Calculated properties

AgK₂Sb in R3m, rhombohedral
functional: r²SCAN+rVV10
net spin moment: 0.00 μ_B/atom

Cl₃Sc₂ in C2/m, monoclinic
functional: r²SCAN+rVV10
net spin moment: 0.00 μ_B/atom

BaCu₂O₂ in Fmmm, orthorhombic
functional: DFT-r2SCAN
net spin moment: 0.00 μ_B/atom

Y2ONCl in I-4m2
functional: r²SCAN+D4
net spin moment: 0.00 μ_B/atom

VCrB4 in R3m
functional: DFT-r2SCAN
net spin moment: 0.00 μ_B/atom

N₂NaSb in I4̄2d, tetragonal
functional: DFT-r2SCAN
net spin moment: 0.00 μ_B/atom

Li3SrNi3N3 in Pmm2
functional: r²SCAN+rVV10
net spin moment: 0.00 μ_B/atom

ClLaO₂Pd in Pnma, orthorhombic
functional: DFT-r2SCAN
net spin moment: 0.00 μ_B/atom

Br₂Pb in P4₂/mnm, tetragonal
functional: DFT-r2SCAN
net spin moment: 0.00 μ_B/atom

BiCr₂O₈Rb in C2/m, monoclinic
functional: r²SCAN+rVV10
net spin moment: 0.00 μ_B/atom

NaOH·H₂O in Pc, monoclinic
functional: rev-vdW-DF2
net spin moment: 0.00 μ_B/atom

Al₂O₆W in R3, rhombohedral
functional: r²SCAN+rVV10
net spin moment: 0.00 μ_B/atom

Ir2Al3 in P-3m1
functional: DFT-r2SCAN
net spin moment: 0.00 μ_B/atom

Cu₂Li in P3̄m1, trigonal
functional: optB86b-vdW
net spin moment: 0.00 μ_B/atom

Al₇Cu₅Y in Imm2, orthorhombic
functional: DFT-r2SCAN
net spin moment: 0.00 μ_B/atom

BiBrI₂ in C2/m, monoclinic
functional: r²SCAN+rVV10
net spin moment: 0.00 μ_B/atom

NbRuAs in F-43m
functional: DFT-r2SCAN
net spin moment: 0.00 μ_B/atom

BePd₇ in R3, rhombohedral
functional: DFT-r2SCAN
net spin moment: 0.00 μ_B/atom

chrysoberyl (Al₂BeO₄)
functional: DFT-r2SCAN
net spin moment: 0.00 μ_B/atom

LaSe2 in P21/c
functional: r²SCAN+rVV10
net spin moment: 0.00 μ_B/atom

Br₅LiPb₂ in I4/mcm, tetragonal
functional: r²SCAN+rVV10
net spin moment: 0.00 μ_B/atom

KPt3P4 in P6/mmm
functional: DFT-r2SCAN
net spin moment: 0.00 μ_B/atom

Na4ZnUO6 in P3112
functional: DFT-r2SCAN
net spin moment: 0.00 μ_B/atom

Fe₂S₂Se in Imm2, orthorhombic
functional: r²SCAN+rVV10
net spin moment: 0.00 μ_B/atom